## Sc3IrAg2 (Cmmm)
r²SCAN results
modulus of rigidity: 36.6 GPa
Young's modulus E: 98.6 GPa
transverse contraction ratio: 0.35
density: 8.02 g cm⁻³
bulk modulus (K): 108 GPa
universal anisotropy index (5G_V/G_R + K_V/K_R − 6): 0.70

## Ba₃SrSb₃ (barium strontium antimonide) (P2₁3)
r2SCAN+rVV10 results
main component V_zz of the EFG tensor at Sr: -2.07 ×10²¹ V/m²
Sr quadrupolar asymmetry parameter η_Q: 0.00
Sr NQCC (absolute value): 15.2 MHz
max. NQR freq. (Sr): 2.54 MHz
main component V_zz of the EFG tensor at Sb: 4.22 ×10²¹ V/m²
Sb quadrupolar asymmetry parameter η_Q: 0.29

## Ca₂Ir₃PtGe₄ (calcium iridium platinum germanide) (P-4m2)
r²SCAN results
atomic volume: 18.1 Å³ per atom

## Na2Cu2HfSe4 (C2/m)
HSE results
calculated direct gap E_g^dir: 0.62 eV
calculated E_g (with SOC): 0.61 eV
calculated direct band gap with SOC: 0.61 eV

## Sr₄GeN₄ (C2/c)
r²SCAN results
electron effective mass m_n* (density of states): 0.30 m₀
effective density of states in the conduction band at room temperature: 4.1e+18 cm^-3
ΔE to next CB: 0.79 eV
hole effective mass m_h*: 2.2 m₀
hole density-of-states effective mass: 5.3 m₀
effective density of states at the valence band edge at room temperature: 3.1e+20 cm^-3

## ReC₂O₂I₂ (R-3)
r2SCAN+rVV10 results
maximum spin moment within an atomic sphere: 1.97 μ_B

## Ca₂PdPt₃Si₄ (calcium palladium platinum silicide) (P-4m2)
r²SCAN results
ε_2^inter(0.5 eV): 52
ε_2^inter(0.75 eV): 70
ε_2^inter(1 eV): 43
ε_2^inter(1.25 eV): 32
ε_2^inter(1.5 eV): 21
ε_2^inter(2 eV): 11

## Ac₂WN₄ (actinium tungsten nitride) (C2/m)
r²SCAN results
N 2p orbital occupancy per atom: 3.9
DOS-weighted average of E − E_VBM over occupied N 2p states: -2.03 eV

## Ni2P5O16 (P2/c)
r2SCAN+U results
spontaneous magnetization: 0.040 T
spin polarization ratio at the Fermi level: 100 %

## CaZr(PO₄)₂ (C2/m)
r²SCAN results
energy separation ΔE to the next valence band: 0.33 eV

## Ba₂Ir₂Sn₂N (barium iridium tin nitride) (C2/m)
r²SCAN results
lightness (L*): 71
redness (a*): 1
b*: 6
C*: 7

## K₂AgPaSe₄ (potassium silver protactinium selenide) (P2/m)
HSE results
calculated E_gap: 1.57 eV

## Ti-Rh-Pd compound Ti₃Rh₂Pd₂ (C2/m)
r²SCAN results
ΔH_f: -0.69 eV/atom

## RbLi₄Zn₃F₁₂ (rubidium lithium zinc fluoride) (Im-3)
r²SCAN results
local magnetic moment on Zn: 0.11 μ_B
local magnetic moment on F: 0.06 μ_B

## Cs₄K₂SbAs (P-6m2)
r2SCAN+rVV10 results
energy separation ΔE to the next valence band: 0.04 eV

## AuSi (gold silicide) (Cmcm)
r²SCAN results
remark: metallic, and in good metals electrons carry most of the heat
B/G: 2.20
compressional wave velocity: 3.50 km s⁻¹
transverse acoustic velocity: 1.86 km s⁻¹
average sound speed v_avg: 2.08 km s⁻¹
Debye temperature: 221 K
minimum phonon thermal conductivity: 0.51 W/m·K